compound, case, functional, remark, "V 2p3/2 BE (vs. E_vac of the adsorbate-free surface, one-point calibration to experiment) [eV]"
"hydroxylated α-cristobalite SiO₂(101) (single silanols, 4.9 OH/nm²)", "V atom (in ClHO2V; bonded to 2 O and Cl, and to O of the surface) of the adsorbed product of the step O-VOCl2* + H2O → O-VOCl(OH)* + HCl (earlier: VOCl3 binds at O-H and loses Cl as HCl), coverage 0.61 per nm²", HSE06 ΔSCF on r2SCAN+rVV10 geometries, "its lab check passed, but had no case like this; its calibration, in a metal, may not carry over; the product may have lower forms; less sure, as electrons probably drifted into a level that the hole pulls down; less sure for a transition metal in a compound", 523.66